{"compound": "cubic SnCr₃", "space_group": "#223", "method": "r2SCAN+rVV10", "volume [Å³ per atom]": 13}
{"compound": "tetragonal PtPdSi", "space_group": "#123", "system": "2/2 SL", "method": "WC", "volume [Å³ per atom]": 15}
{"compound": "orthorhombic AuPdV", "space_group": "#59", "system": "2/2 SL", "method": "r²SCAN", "volume [Å³ per atom]": 15}
{"compound": "orthorhombic PtNiYB₂C", "space_group": "#67", "system": "1/1 SL", "method": "r2SCAN+rVV10", "volume [Å³ per atom]": 12}
{"compound": "orthorhombic ZnRuMg", "space_group": "#38", "method": "PET-OMat-S (machine-learned potential)", "volume [Å³ per atom]": 15}
{"compound": "SrCaGe2O6", "space_group": "Pmma", "system": "2 + 2 superlattice", "method": "r²SCAN", "volume [Å³ per atom]": 11}
{"compound": "SbInO3", "space_group": "R3c", "method": "OFR2", "volume [Å³ per atom]": 15}
{"compound": "Ta4WRu3", "space_group": "P4/mmm", "method": "PET-MAD-S 1.6 (machine-learned potential)", "volume [Å³ per atom]": 16}